DFT results

Q: What does r2SCAN meta-GGA give for RaCu2O2 (space group I41/amd)?
A: The average atomic basin volume of radium from Bader analysis is 27.1 Å3, the average atomic basin volume of copper from Bader analysis is 16.5 Å3 and the average atomic basin volume of oxygen from Bader analysis is 13.6 Å3.

Task: estimate the r²SCAN+rVV10 result for C6H12CaO14P2 (space group P-1).
Answer: average atomic basin volume of calcium from Bader analysis 12.0 Å3, average atomic basin volume of hydrogen from Bader analysis 2.9 Å3, average atomic basin volume of carbon from Bader analysis 8.5 Å3, average atomic basin volume of phosphorus from Bader analysis 2.9 Å3 and average atomic basin volume of oxygen from Bader analysis 16.7 Å3

Q: What does r2SCAN meta-GGA give for ScIrSb (space group F-43m)?
A: The average atomic basin volume of scandium from Bader analysis is 11.0 Å3, the average atomic basin volume of iridium from Bader analysis is 26.5 Å3 and the average atomic basin volume of antimony from Bader analysis is 25.3 Å3.

Q: What does r²SCAN+rVV10 give for C20H20AsF6O4S12 (space group P-1)?
A: The average atomic basin volume of carbon from Bader analysis is 8.7 Å3, the average atomic basin volume of hydrogen from Bader analysis is 5.9 Å3, the average atomic basin volume of arsenic from Bader analysis is 5.0 Å3, the average atomic basin volume of oxygen from Bader analysis is 12.8 Å3, the average atomic basin volume of sulfur from Bader analysis is 23.3 Å3 and the average atomic basin volume of fluorine from Bader analysis is 16.0 Å3.

Task: estimate the r2SCAN meta-GGA result for BeAs2 (space group C2/c).
Answer: average atomic basin volume of beryllium from Bader analysis 2.6 Å3 and average atomic basin volume of arsenic from Bader analysis 27.0 Å3

Q: What does r2SCAN meta-GGA give for Ca3Mg7Au4 (space group C2/m)?
A: The average atomic basin volume of calcium from Bader analysis is 15.3 Å3, the average atomic basin volume of magnesium from Bader analysis is 10.8 Å3 and the average atomic basin volume of gold from Bader analysis is 49.5 Å3.

Q: What does r²SCAN+U give for ZnCoO3 (space group C2/c)?
A: The average atomic basin volume of zinc from Bader analysis is 10.0 Å3, the average atomic basin volume of cobalt from Bader analysis is 6.7 Å3 and the average atomic basin volume of oxygen from Bader analysis is 11.1 Å3.

Q: What does r²SCAN+rVV10 give for GaAlSb2 (space group R3m)?
A: The average atomic basin volume of gallium from Bader analysis is 20.7 Å3, the average atomic basin volume of aluminum from Bader analysis is 10.1 Å3 and the average atomic basin volume of antimony from Bader analysis is 42.3 Å3.

Q: What does r2SCAN meta-GGA give for TaCoPd (space group Cmcm)?
A: The average atomic basin volume of tantalum from Bader analysis is 13.6 Å3, the average atomic basin volume of cobalt from Bader analysis is 13.2 Å3 and the average atomic basin volume of palladium from Bader analysis is 16.1 Å3.

Q: What does r2SCAN meta-GGA give for Mg2CuZn (space group Cmcm)?
A: The average atomic basin volume of magnesium from Bader analysis is 6.8 Å3, the average atomic basin volume of copper from Bader analysis is 22.0 Å3 and the average atomic basin volume of zinc from Bader analysis is 30.9 Å3.

Q: What does r2SCAN meta-GGA give for Sr3PtGa2 (space group Pnma)?
A: The average atomic basin volume of strontium from Bader analysis is 23.4 Å3, the average atomic basin volume of platinum from Bader analysis is 34.5 Å3 and the average atomic basin volume of gallium from Bader analysis is 39.4 Å3.

Task: estimate the r²SCAN+rVV10 result for Y3MgIn3Te8 (space group R-3m).
Answer: average atomic basin volume of yttrium from Bader analysis 16.6 Å3, average atomic basin volume of magnesium from Bader analysis 6.8 Å3, average atomic basin volume of indium from Bader analysis 24.8 Å3 and average atomic basin volume of tellurium from Bader analysis 44.1 Å3

Task: estimate the r2SCAN meta-GGA result for Rb3PaO4 (space group Cmmm).
Answer: average atomic basin volume of rubidium from Bader analysis 26.1 Å3, average atomic basin volume of protactinium from Bader analysis 16.8 Å3 and average atomic basin volume of oxygen from Bader analysis 16.9 Å3

Task: estimate the r2SCAN meta-GGA result for Ni3Ga7 (space group Im-3m).
Answer: average atomic basin volume of nickel from Bader analysis 13.6 Å3 and average atomic basin volume of gallium from Bader analysis 15.1 Å3

Task: estimate the r²SCAN+rVV10 result for C14H14O2S2 (space group C2/c).
Answer: average atomic basin volume of carbon from Bader analysis 9.7 Å3, average atomic basin volume of hydrogen from Bader analysis 6.5 Å3, average atomic basin volume of oxygen from Bader analysis 14.2 Å3 and average atomic basin volume of sulfur from Bader analysis 25.0 Å3

Q: What does r2SCAN meta-GGA give for Mg3Ag2Al (space group P4/mmm)?
A: The average atomic basin volume of magnesium from Bader analysis is 6.3 Å3, the average atomic basin volume of silver from Bader analysis is 30.1 Å3 and the average atomic basin volume of aluminum from Bader analysis is 30.9 Å3.